Calculated properties

According to r2SCAN, cubic CuPdMgLi (F-43m) has a density of 5.87 g/cm3, an atomization energy per atom of 3.11 eV per atom and a density of states at the Fermi level of 0.317 per eV per atom. According to r2SCAN, orthorhombic TcMg2LiN4 (Pnma) has a density of 3.42 g/cm3, an energy above the convex hull of competing phases of 7 meV per atom and an atomization energy per atom of 4.50 eV per atom. According to r2SCAN, cubic CaKF3 (Pm-3m) has a density of 2.63 g/cm3, an energy above the convex hull of competing phases of 30 meV per atom and an atomization energy per atom of 4.80 eV per atom. Measurements on CaKF3 (Pnma) find a density of 2.67 g/cm³ (single crystal, laser host, lightly Yb-doped). According to r2SCAN, rhombohedral V2Sn2BaO8 (R-3m) has a density of 4.08 g/cm3, an energy above the convex hull of competing phases of 60 meV per atom and an atomization energy per atom of 5.52 eV per atom. At the r2SCAN level, monoclinic SnTe2O6 (P2_1) shows a density of 5.51 g/cm3, an energy above the convex hull of competing phases of 28 meV per atom and an atomization energy per atom of 4.07 eV per atom. At the optB86b-vdW level, orthorhombic In2RbBrCl2 (Immm) shows a density of 3.74 g/cm3 and an energy above the convex hull of competing phases of 47 meV per atom. According to r2SCAN, tetragonal AlCu2 (I4/mmm) has a density of 6.93 g/cm3, an energy above the convex hull of competing phases of 12 meV per atom, an atomization energy per atom of 4.01 eV per atom and a density of states at the Fermi level of 0.22 per eV per atom. According to rev-vdW-DF2, Hf2B2H (P-6m2) has a density of 11.57 g/cm3, an energy above the convex hull of competing phases of 234 meV per atom and a density of states at the Fermi level of 0.38 per eV per atom.